Computed values

With DFT (r2SCAN), we obtain for the tetragonal pentatungsten trisilicide (321) surface in I4/mcm, no. 140 a work function of 4.5 eV. Calculations on the hexagonal KSnP (0001) surface in P6₃mc, no. 186 with r²SCAN+rVV10 (remark: may be polar) yield a surface energy of 0.6 J/m2. Calculations on the (110) surface of B2 ScZn in Pm-3m with DFT (PBE) yield a surface energy of 1.3 J/m2. With DFT (r2SCAN), we obtain for tetragonal Ta₂NbCl₇ in I4/mmm, no. 139 an electronic permittivity by r2SCAN of 4.79.